Relaxed structures from a DFT study of these cases:
- Si on Hf's site with added H near the interface of amorphous HfO2 on amorphous InGaZnO4
- Si on Hf's site near the interface of amorphous HfO2 on amorphous InGaZnO4

They can include metastable forms and reference structures, such as a clean host or a free molecule. Learned potentials proposed many of the starting structures, and made any amorphous part.

A periodic cell (Ga20Hf39In20O160SiZn20, charge +2), relaxed in r2SCAN:
260
Lattice="11 0 0 0 11 0 0 0 26.3517" pbc="T T T"
O 7.954 1.036 0.069
O 6.14 8.396 0.128
In 1.798 9.3 0.303
O 5.251 0.077 0.464
O 4.473 5.696 0.458
Ga 0.932 4.35 0.726
O 3.53 8.266 0.677
O 10.391 5.567 0.816
In 9.576 2.175 0.927
Zn 5.286 2.018 1.007
O 0.283 7.932 1.135
O 7.697 9.802 1.547
Zn 7.027 7.505 1.635
O 7.236 5.446 1.699
In 4.901 9.589 1.849
In 1.921 1.055 1.926
In 9.751 9.548 1.881
O 0.785 10.296 1.876
O 0.825 2.871 2.001
O 1.892 5.407 1.976
Zn 7.325 0.615 2.096
O 3.705 2.168 2.187
Ga 9.058 5.528 2.21
In 3.709 6.609 2.208
O 8.847 7.472 2.303
O 6.677 2.445 2.351
Ga 0.737 6.805 2.535
O 9.277 3.686 2.633
O 9.292 0.898 2.692
O 5.409 7.773 2.806
O 3.243 10.478 2.832
Zn 2.986 3.784 2.887
Zn 6.244 4.229 2.926
O 2.066 7.873 3.152
O 5.887 10.886 3.413
O 4.543 4.908 3.466
O 10.506 5.95 3.631
Ga 1.665 9.658 3.603
Zn 4.272 0.971 3.717
In 0.135 3.859 3.792
Zn 8.206 2.483 3.87
O 10.371 9.308 3.952
O 1.239 0.673 4.095
O 7.668 6.028 4.519
In 9.146 7.622 4.523
In 10.211 0.394 4.623
O 2.023 4.029 4.571
In 5.812 7.227 4.786
Ga 6.855 10.4 4.872
O 6.802 3.305 5.022
O 3.707 6.872 4.982
O 7.319 8.677 5.015
O 10.172 2.693 5.193
O 8.19 0.685 5.274
O 3.772 1.792 5.381
O 2.122 9.528 5.448
In 3.676 4.844 5.517
Ga 7.281 4.854 5.879
Zn 5.476 2.178 6.041
In 2.035 0.709 6.082
Ga 3.012 8.078 6.135
O 5.985 0.094 6.361
O 5.655 5.63 6.357
O 9.924 7.586 6.48
O 10.977 10.819 6.536
O 4.75 8.526 6.774
Zn 0.373 8.891 6.782
Ga 10.607 3.152 6.925
Ga 7.74 0.961 7.12
O 8.403 4.924 7.33
O 0.079 4.848 7.449
O 1.8 7.558 7.397
O 3.24 4.55 7.529
Ga 4.855 10.2 7.521
O 0.98 2.019 7.582
Ga 9.762 6.181 7.602
O 6.464 2.243 7.71
O 3.147 10.885 7.742
O 9.209 2.209 7.773
Zn 5.588 7.027 7.755
Zn 1.731 5.735 8.053
O 8.476 10.662 8.192
In 10.407 0.516 8.51
O 7.197 7.293 8.749
In 7.822 3.506 8.85
O 0.536 9.67 8.889
Zn 2.059 2.514 9.03
Ga 4.364 4.599 9.022
O 5.74 10.467 9.097
O 4.484 6.505 9.28
In 7.525 9.211 9.32
Ga 2.311 10.178 9.253
Zn 5.521 1.507 9.436
O 10.189 6.801 9.353
O 3.908 2.832 9.548
O 6.151 4.549 9.619
O 3.565 9.052 9.945
O 2.224 5.712 10.008
Ga 10.807 8.462 10.106
O 2.005 0.646 10.293
O 7.244 2.001 10.288
O 9.009 4.062 10.516
Ga 3.083 7.321 10.484
O 10.107 1.105 10.566
In 6.261 6.537 10.597
O 9.192 9.175 10.674
O 1.254 3.093 10.763
Ga 9.549 5.798 10.784
Ga 4.887 9.981 11.026
O 1.299 8.063 11.121
O 6.388 8.805 11.148
O 4.952 0.828 11.23
In 8.263 0.649 11.462
In 3.281 1.988 11.515
Ga 1.705 4.752 11.473
O 8.138 6.565 11.623
Zn 0.695 0.384 11.72
In 10.378 3.008 11.747
Zn 6.789 3.29 11.705
O 10.934 5.252 11.885
O 4.345 6.928 11.894
O 3.283 4.031 12.183
O 6.086 4.9 12.397
In 8.475 8.443 12.636
O 0.015 9.883 12.623
O 4.165 9.62 12.708
Ga 4.342 5.34 12.807
O 7.509 2.036 12.997
Ga 0.867 8.288 12.983
O 8.045 10.472 13.113
O 2.425 1.077 13.183
O 10.638 1.599 13.239
O 1.825 6.566 13.342
Zn 5.345 8.281 13.28
O 10.234 7.441 13.483
Zn 7.319 5.817 13.642
O 0.894 3.821 13.694
O 9.076 4.802 13.803
O 7.013 7.68 13.963
Zn 3.141 10.405 14.047
Zn 10.007 10.77 13.981
Hf 0.054 5.609 14.056
Hf 1.325 2.085 14.55
O 4.065 5.499 14.622
O 1.766 8.842 14.632
Hf 7.199 0.997 14.68
Hf 2.78 7.125 15.141
O 4.527 8.114 15.148
O 6.729 4.583 15.189
O 9.351 4.887 15.274
O 0.38 0.195 15.389
O 5.447 2.009 15.357
O 8.73 0.023 15.514
Hf 4.77 3.883 15.646
O 5.979 10.571 15.61
O 2.858 3.106 15.744
O 8.27 2.505 15.849
O 1.15 5.974 15.786
O 2.959 10.969 15.889
Si 8.03 4.105 16.029
O 0.418 2.474 16.324
Hf 5.862 8.712 16.477
Hf 9.883 1.219 16.641
Hf 1.23 9.809 16.66
Hf 4.631 0.675 16.824
O 7.604 7.911 16.973
O 2.426 7.891 17.091
O 10.738 8.189 17.159
O 5.083 4.246 17.483
O 7.992 4.717 17.507
Hf 1.811 3.37 17.586
O 0.061 4.497 17.663
Hf 0.793 6.536 17.725
O 10.468 10.655 17.811
O 5.151 7.342 17.881
O 4.869 9.887 17.905
O 5.976 1.392 18.179
O 3.464 2.033 18.194
Hf 9.031 8.776 18.203
Hf 6.773 6.176 18.348
O 2.177 10.328 18.317
O 9.365 2.002 18.418
O 2.268 5.209 18.64
O 7.981 10.429 18.716
Hf 3.552 8.509 18.94
O 1.042 2.251 19.035
Hf 5.219 3.134 19.233
Hf 10.152 3.724 19.307
O 8.184 7.209 19.327
O 10.679 6.12 19.426
O 1.668 7.747 19.603
Hf 9.784 0.416 19.734
Hf 2.595 0.832 19.757
O 5.869 5.223 19.784
Hf 6.541 0.407 19.955
O 10.043 9.075 19.971
O 6.905 2.493 20.256
O 8.662 4.667 20.269
O 4.625 1.28 20.406
Hf 1.53 5.771 20.507
O 3.192 9.912 20.503
O 4.316 7.561 20.576
O 0.632 0.147 20.667
O 4.131 3.801 20.808
O 9.816 2.224 20.852
O 0.498 4.118 20.887
Hf 9.351 6.498 20.965
O 8.272 0.244 21.091
Hf 0.784 9.107 21.09
O 6.136 9.892 21.407
O 2.373 1.947 21.493
Hf 4.761 5.691 21.608
Hf 7.765 3.542 21.791
O 0.25 7.024 21.793
O 8.126 7.753 21.94
Hf 0.495 2.242 21.966
O 2.671 5.973 22.084
Hf 4.291 9.193 22.212
O 6.619 5.169 22.269
Hf 4.228 2.322 22.376
Hf 8.035 9.714 22.444
O 2.189 8.709 22.548
O 10.213 9.529 22.594
O 9.035 5.357 22.725
O 4.149 0.181 22.829
O 6.295 2.437 22.873
O 5.199 7.346 23.03
O 4.256 4.273 23.236
O 8.841 2.811 23.364
O 0.686 0.798 23.5
Hf 1.633 7.022 23.531
O 0.538 3.388 23.594
Hf 7.308 6.674 23.55
O 8.598 0.023 24.058
O 7.282 8.726 24.114
O 3.36 2.078 24.327
Hf 9.781 4.384 24.424
Hf 10.488 10.408 24.437
O 4.055 9.212 24.474
O 6.195 0.303 24.575
Hf 7.366 1.999 24.622
O 0.183 6.014 24.577
O 3.044 6.34 24.745
Hf 4.198 0.186 24.871
O 5.975 5.834 24.901
O 0.72 8.612 24.91
Hf 1.296 2.027 25.057
O 8.621 6.298 25.119
Hf 4.063 4.352 25.205
Hf 4.686 7.419 25.342
O 5.643 3.07 25.743
O 8.302 3.606 25.678
Hf 7.344 10.016 25.801
Hf 10.235 7.253 25.865
O 9.37 9.201 25.92
O 10.87 0.771 25.969
O 10.82 3.294 25.954
O 2.331 3.682 26.033
O 2.455 0.343 26.123
Zn 6.862 4.78 26.291

A periodic cell (Ga20Hf39In20O160SiZn20), relaxed in r2SCAN:
260
Lattice="11 0 0 0 11 0 0 0 26.3517" pbc="T T T"
O 7.894 0.999 0.049
O 6.107 8.339 0.08
In 1.772 9.254 0.255
O 5.217 0.033 0.446
O 4.443 5.662 0.43
Ga 0.897 4.31 0.724
O 3.502 8.226 0.667
In 9.525 2.139 0.905
O 10.375 5.542 0.868
Zn 5.296 1.972 1.008
O 0.259 7.907 1.107
O 7.64 9.742 1.518
Zn 7.042 7.488 1.595
O 7.221 5.396 1.715
In 4.887 9.541 1.833
O 0.779 10.254 1.829
In 1.913 1.01 1.91
O 1.887 5.364 1.947
In 9.722 9.533 1.861
O 0.827 2.838 2.005
Zn 7.32 0.551 2.108
O 3.702 2.116 2.169
In 3.7 6.566 2.222
Ga 9.032 5.486 2.263
O 8.847 7.437 2.287
O 6.687 2.38 2.358
Ga 0.708 6.747 2.479
O 9.32 0.767 2.6
O 9.261 3.621 2.662
O 5.43 7.725 2.761
O 3.234 10.423 2.814
Zn 2.966 3.728 2.873
Zn 6.245 4.166 2.942
O 2.036 7.81 3.114
O 4.532 4.839 3.417
O 5.88 10.825 3.413
O 10.507 5.907 3.632
Ga 1.633 9.593 3.558
Zn 4.275 0.916 3.705
In 0.145 3.822 3.81
Zn 8.176 2.462 3.914
O 10.399 9.257 3.913
O 1.243 0.619 4.053
O 7.751 5.994 4.535
In 10.211 0.361 4.571
O 2.041 4.035 4.562
In 9.21 7.585 4.567
In 5.894 7.229 4.74
O 3.778 6.855 4.871
Ga 6.862 10.404 4.892
O 6.762 3.335 5.013
O 7.386 8.689 4.963
O 8.181 0.74 5.197
O 10.212 2.614 5.186
O 3.774 1.733 5.357
O 2.108 9.439 5.393
In 3.732 4.84 5.483
Ga 7.312 4.841 5.918
In 2.057 0.61 6.039
Zn 5.413 2.211 6.118
Ga 3.082 8.037 6.055
O 5.696 5.673 6.295
O 5.994 0.144 6.353
O 10.989 10.685 6.425
O 9.976 7.467 6.529
O 4.807 8.567 6.648
Zn 0.462 8.738 6.758
Ga 10.675 3.033 6.94
Ga 7.748 1.062 7.085
O 1.92 7.378 7.293
O 0.104 4.752 7.382
O 8.344 4.919 7.435
O 1.068 1.902 7.506
O 3.381 4.426 7.48
Ga 4.887 10.206 7.508
O 6.496 2.337 7.706
Ga 9.792 6.08 7.713
Zn 5.601 7.074 7.665
O 3.128 10.717 7.676
O 9.223 2.187 7.761
Zn 1.803 5.551 7.936
O 8.425 10.596 7.953
In 10.398 0.29 8.327
O 7.166 7.46 8.649
O 0.627 9.438 8.761
Zn 2.17 2.158 9.032
In 7.853 3.505 8.98
Ga 4.285 4.567 9.147
O 5.699 10.521 9.113
O 4.518 6.5 9.156
Ga 2.359 9.983 9.246
In 7.567 9.342 9.335
O 10.229 6.506 9.47
Zn 5.575 1.452 9.578
O 4.019 2.722 9.574
O 2.456 5.402 9.909
O 6.083 4.542 9.968
Ga 10.852 8.204 9.977
O 3.674 8.941 9.987
O 2.336 0.481 10.246
O 10.295 0.862 10.226
O 7.255 1.964 10.32
Ga 3.15 7.17 10.428
In 6.284 6.679 10.466
O 9.335 9.098 10.525
O 1.401 2.744 10.745
O 8.803 3.934 10.814
O 1.406 7.884 10.961
O 6.442 8.867 11.143
Ga 4.879 9.945 11.123
Ga 9.506 5.55 11.24
Ga 1.598 4.448 11.267
O 8.087 6.658 11.428
Zn 0.777 0.806 11.491
O 5.094 0.759 11.54
In 8.734 1.132 11.467
In 3.414 1.99 11.578
Zn 6.882 3.596 11.728
O 4.47 6.775 11.82
O 0.211 5.365 11.957
O 3.102 4.011 12.32
In 8.461 8.49 12.392
O 0.531 10.085 12.465
Ga 1.019 8.387 12.802
O 4.188 9.487 12.821
O 10.398 1.569 12.904
Ga 4.26 5.286 12.853
O 8.229 10.582 12.937
O 7.66 2.255 13.08
O 2.434 1.151 13.209
O 5.885 4.463 13.188
O 10.329 7.684 13.336
O 9.14 5.217 13.379
O 1.921 6.841 13.452
Zn 5.429 8.241 13.485
In 9.465 3.23 13.646
Zn 10.175 10.72 13.668
O 7.204 7.904 13.941
Zn 3.07 10.443 14.019
Hf 0.122 5.846 14.054
Hf 6.879 0.716 14.237
O 0.556 3.787 14.213
Zn 7.959 6.3 14.601
Hf 1.509 2.063 14.731
O 4.014 5.608 14.697
O 1.82 9.009 14.816
O 5.621 2.232 14.948
Hf 2.88 7.28 15.242
O 0.135 0.196 15.276
Hf 5.402 4.268 15.297
O 4.66 8.234 15.359
O 8.315 0.62 15.468
O 5.645 10.782 15.636
O 9.702 5.91 15.742
O 2.835 0.308 15.845
O 2.969 2.973 15.766
O 9.189 3.214 15.778
O 1.343 6.037 15.841
O 6.769 5.508 15.986
Hf 4.501 1.439 16.507
Hf 9.798 1.276 16.593
O 0.644 2.155 16.579
Si 9.505 4.574 16.622
Hf 1.207 9.952 16.626
Hf 5.817 9.028 16.779
O 7.573 8.147 16.874
O 10.794 8.296 17.13
O 5.03 3.659 17.151
O 2.466 7.963 17.204
O 10.948 4.423 17.447
Hf 1.876 3.359 17.628
Hf 0.825 6.66 17.684
O 10.376 10.691 17.765
O 8.507 4.707 17.874
O 5.159 7.411 17.921
Hf 6.844 6.157 18.03
O 5.815 1.347 18.052
Hf 9.048 8.802 18.146
O 3.342 2.08 18.28
O 2.167 10.38 18.309
O 9.316 2.021 18.392
O 5.048 9.886 18.523
O 2.145 5.197 18.639
O 7.923 10.42 18.6
Hf 3.552 8.504 19.017
Hf 5.224 3.115 19.137
O 0.982 2.428 19.175
O 8.202 7.191 19.167
Hf 10.044 3.745 19.343
O 10.631 6.029 19.341
O 5.915 5.07 19.369
O 1.585 7.738 19.615
Hf 9.64 0.421 19.698
Hf 6.298 0.208 19.775
Hf 2.516 0.828 19.763
O 10.002 9.069 19.943
O 6.835 2.381 20.174
O 4.526 1.235 20.399
O 8.649 4.672 20.439
Hf 1.422 5.767 20.505
O 0.514 0.19 20.633
O 4.212 7.48 20.619
O 2.98 9.877 20.595
O 9.666 2.223 20.84
O 4.169 3.82 20.774
Hf 9.271 6.544 20.913
O 8.104 0.151 20.98
O 0.36 4.163 20.982
Hf 0.752 9.129 21.074
O 5.992 9.829 21.433
O 2.306 1.969 21.514
Hf 4.66 5.657 21.636
Hf 7.627 3.426 21.701
O 0.161 7.033 21.752
O 7.978 7.757 21.842
Hf 0.408 2.237 21.908
O 6.551 5.154 22.145
O 2.567 5.921 22.097
Hf 4.162 2.298 22.341
Hf 4.183 9.175 22.267
Hf 7.926 9.704 22.398
O 2.087 8.669 22.597
O 10.125 9.52 22.558
O 4.053 0.163 22.838
O 8.967 5.519 22.82
O 6.201 2.395 22.868
O 5.107 7.316 23.066
O 4.184 4.259 23.223
O 8.729 2.835 23.314
O 0.615 0.78 23.459
Hf 7.268 6.643 23.521
Hf 1.535 6.976 23.536
O 0.432 3.349 23.582
O 8.533 0.023 24.018
O 7.269 8.681 24.092
O 3.316 2.072 24.316
Hf 9.704 4.364 24.386
Hf 10.418 10.382 24.395
O 6.142 0.261 24.546
O 3.993 9.2 24.49
Hf 7.304 1.968 24.606
O 0.091 5.986 24.601
O 2.961 6.321 24.747
O 5.921 5.761 24.847
Hf 4.146 0.185 24.873
O 0.635 8.579 24.895
Hf 1.225 2.009 25.024
Hf 4.032 4.298 25.202
O 8.504 6.273 25.218
Hf 4.631 7.366 25.322
O 5.602 3.011 25.726
O 8.259 3.559 25.667
Hf 7.29 9.978 25.777
O 10.808 0.756 25.925
Hf 10.151 7.221 25.891
O 9.316 9.191 25.907
O 10.766 3.283 25.953
O 2.283 3.65 26.009
O 2.402 0.323 26.099
Zn 6.879 4.819 26.267

A periodic cell (Ga20Hf39In20O160SiZn20), relaxed in r2SCAN:
260
Lattice="11 0 0 0 11 0 0 0 26.3517" pbc="T T T"
O 7.841 1.015 0.071
O 6.014 8.387 0.122
In 1.695 9.305 0.237
O 4.343 5.697 0.442
O 5.137 0.091 0.471
Ga 0.859 4.329 0.723
O 3.407 8.259 0.677
In 9.488 2.168 0.884
O 10.347 5.577 0.877
Zn 5.195 2.022 1.012
O 0.194 7.95 1.128
O 7.6 9.77 1.548
Zn 6.96 7.521 1.617
O 7.161 5.446 1.7
In 4.805 9.577 1.826
In 1.86 1.05 1.908
In 9.677 9.571 1.862
O 0.723 10.301 1.854
O 0.742 2.857 2.003
O 1.819 5.377 1.992
Zn 7.236 0.603 2.061
O 3.632 2.165 2.216
Ga 8.978 5.526 2.244
In 3.617 6.607 2.205
O 8.776 7.471 2.31
O 6.601 2.446 2.35
Ga 0.645 6.786 2.497
O 9.227 0.88 2.652
O 9.204 3.679 2.658
O 5.329 7.765 2.794
Zn 2.923 3.784 2.919
Zn 6.16 4.232 2.909
O 3.176 10.458 2.851
O 1.969 7.847 3.158
O 5.822 10.889 3.4
O 4.478 4.911 3.477
O 10.44 5.949 3.648
Ga 1.583 9.64 3.599
Zn 4.195 0.949 3.739
Zn 8.108 2.47 3.836
In 0.083 3.866 3.8
O 10.319 9.338 3.936
O 1.21 0.66 4.104
O 7.638 6.042 4.524
In 9.107 7.646 4.52
In 10.182 0.429 4.61
O 1.973 4.034 4.608
In 5.761 7.238 4.764
Ga 6.823 10.432 4.847
O 6.754 3.316 5.031
O 3.643 6.859 4.999
O 7.275 8.702 4.99
O 8.162 0.73 5.24
O 10.201 2.686 5.236
O 3.721 1.779 5.409
O 2.026 9.488 5.466
In 3.635 4.841 5.561
Ga 7.254 4.863 5.882
In 1.989 0.702 6.123
Zn 5.427 2.203 6.067
Ga 2.97 8.071 6.157
O 5.963 0.165 6.317
O 5.625 5.645 6.327
O 9.927 7.602 6.455
O 10.949 10.847 6.537
O 4.734 8.566 6.683
Zn 0.366 8.908 6.797
Ga 10.627 3.154 6.972
Ga 7.743 1.033 7.101
O 8.345 4.96 7.363
O 0.062 4.872 7.455
O 1.805 7.54 7.47
Ga 4.859 10.223 7.473
O 3.254 4.531 7.591
Ga 9.733 6.206 7.596
O 0.989 2.022 7.668
O 6.46 2.301 7.724
Zn 5.575 7.073 7.679
O 3.128 10.825 7.748
O 9.184 2.253 7.791
Zn 1.736 5.697 8.08
O 8.495 10.691 8.119
In 10.402 0.541 8.517
O 7.212 7.365 8.628
In 7.784 3.557 8.922
O 0.583 9.716 8.917
O 5.801 10.491 8.989
Zn 1.979 2.488 9.242
Ga 4.242 4.639 9.208
O 4.493 6.589 9.189
O 10.16 6.845 9.309
In 7.568 9.261 9.267
Ga 2.374 10.145 9.321
Zn 5.576 1.443 9.44
O 3.922 2.778 9.651
O 6.076 4.582 9.88
O 3.663 9.044 10.016
O 2.501 5.474 10.107
Ga 10.861 8.439 10.094
O 7.228 2.031 10.341
O 2.181 0.658 10.363
O 10.086 1.059 10.548
In 6.303 6.667 10.486
Ga 3.149 7.266 10.494
O 8.996 4.082 10.559
O 9.25 9.2 10.692
O 0.964 3.108 10.79
Ga 9.578 5.803 10.8
O 1.425 8.088 11.027
O 6.479 8.821 11.09
Ga 4.925 9.845 11.21
O 5.207 0.65 11.3
In 8.275 0.572 11.411
Ga 1.588 4.656 11.537
O 8.111 6.586 11.541
Zn 0.684 0.579 11.59
In 3.578 1.817 11.579
O 0.107 5.782 11.744
Zn 7.019 3.345 11.801
O 4.501 6.724 11.82
In 10.128 3.102 12.188
O 3.271 3.788 12.42
In 8.487 8.506 12.647
O 0.337 10.008 12.629
Ga 4.391 5.199 12.804
O 4.181 9.404 12.843
O 8.245 2.144 12.894
Ga 1.028 8.352 12.963
O 6.075 4.44 13.061
O 0.329 1.691 13.233
O 7.932 10.526 13.151
O 2.999 1.102 13.448
O 1 4.164 13.351
O 9.337 4.718 13.386
O 1.927 6.779 13.436
O 10.292 7.664 13.513
Zn 5.418 8.165 13.535
Zn 7.676 5.707 13.563
O 7.12 7.525 13.842
Hf 10.941 5.779 14.013
Hf 1.992 2.653 14.189
Zn 10.905 10.964 14.189
Zn 3.278 10.32 14.311
O 4.189 5.575 14.617
Hf 7.75 1.031 14.67
O 1.832 8.908 14.838
O 6.067 2.285 15.096
Hf 2.851 7.133 15.27
O 9.415 0.35 15.405
Hf 5.449 4.173 15.384
O 4.621 8.158 15.352
O 7.32 4.973 15.487
O 3.561 2.984 15.715
O 1.438 5.635 15.687
O 0.946 0.182 15.813
O 0.937 2.711 15.831
O 8.966 2.838 15.815
O 6.527 10.858 15.839
O 9.881 5.518 15.878
O 3.964 10.661 16.109
Si 8.693 4.404 16.229
Hf 4.89 1.306 16.516
Hf 10.508 1.494 16.739
Hf 5.679 9.165 16.735
Hf 1.038 9.508 16.872
O 7.339 8.048 16.966
O 10.554 7.981 17.075
O 2.218 7.691 17.17
Hf 2.024 3.329 17.446
O 5.472 4.349 17.357
Hf 0.4 6.122 17.352
O 0.013 4.01 17.673
O 8.319 4.627 17.81
O 4.955 7.409 17.923
O 10.406 10.484 17.855
O 6.022 1.48 18.12
Hf 8.906 8.681 18.145
O 3.598 2.216 18.214
Hf 6.566 6.174 18.157
O 2.266 10.124 18.287
O 1.146 1.755 18.357
O 9.344 1.882 18.355
O 2.102 5.153 18.49
O 5.081 9.895 18.603
O 7.9 10.333 18.673
Hf 3.455 8.437 19.02
Hf 5.28 3.217 19.208
O 8.024 7.132 19.207
Hf 9.791 3.722 19.257
O 10.536 5.982 19.27
Hf 9.578 0.345 19.648
Hf 2.593 0.738 19.607
O 5.747 5.329 19.727
Hf 6.284 0.164 19.816
O 1.609 7.745 19.757
O 9.916 8.762 19.994
O 6.859 2.571 20.245
Hf 1.343 5.719 20.331
O 4.575 1.248 20.371
O 8.567 4.755 20.449
O 0.461 0.106 20.55
O 0.446 3.93 20.636
O 2.968 9.905 20.611
O 4.202 7.57 20.693
O 9.667 2.172 20.785
O 4.12 3.791 20.773
Hf 9.212 6.646 20.868
O 8.063 0.144 21.003
Hf 0.706 9.081 21.064
O 2.256 1.904 21.291
O 5.958 9.841 21.492
Hf 4.615 5.69 21.599
O 0.1 6.909 21.745
Hf 0.376 2.177 21.841
Hf 7.588 3.575 21.816
O 7.905 7.757 21.903
O 2.491 5.858 21.965
Hf 4.104 2.291 22.3
O 6.45 5.18 22.287
Hf 4.13 9.175 22.261
Hf 7.867 9.718 22.435
O 2.025 8.627 22.598
O 10.054 9.502 22.57
O 4.005 0.189 22.831
O 8.868 5.451 22.825
O 6.134 2.418 22.894
O 5.045 7.345 23.112
O 4.103 4.248 23.205
O 8.692 2.808 23.345
O 0.595 0.759 23.44
Hf 1.492 6.889 23.427
O 0.379 3.347 23.495
Hf 7.208 6.662 23.565
O 8.48 0.03 24.044
O 7.209 8.697 24.143
O 3.221 2.081 24.275
Hf 9.661 4.369 24.379
Hf 10.378 10.381 24.382
O 3.908 9.236 24.514
O 6.087 0.26 24.566
Hf 7.247 1.966 24.605
O 0.055 5.981 24.59
O 2.921 6.301 24.694
Hf 4.087 0.211 24.862
O 5.857 5.793 24.901
O 0.575 8.595 24.895
Hf 1.171 2.032 24.985
Hf 3.971 4.325 25.17
O 8.479 6.3 25.225
Hf 4.547 7.392 25.323
O 5.535 3.034 25.728
O 8.214 3.567 25.681
Hf 7.247 9.987 25.794
O 10.752 0.783 25.908
O 10.737 3.314 25.93
Hf 10.133 7.242 25.874
O 9.271 9.211 25.927
O 2.238 3.658 26.011
O 2.346 0.369 26.113
Zn 6.823 4.806 26.269
